When PH2* → PH* + H* on the Mo/Si-terminated (110) surface of tetragonal MoSi2 is calculated with rev-vdW-DF2 (remark: the saddle is mainly another motion than the bond's breaking), the P-H distance in the transition state (breaking bond) is 1.44 Å, the magnitude of the transition state's imaginary frequency (rigid slab) is 468 cm-1, the net Bader charge on the adsorbate in the transition state is -0.43 e and the zero-point correction to the forward barrier is -0.06 eV.